Computed values

[SG4] Cd7ZnTe8 (P3m1): cell volume per atom = 33.4 Å³/atom
[LDA (VWN)] TaMoAs2 (Imm2, orthorhombic): calculated electronic band gap = 0.00 eV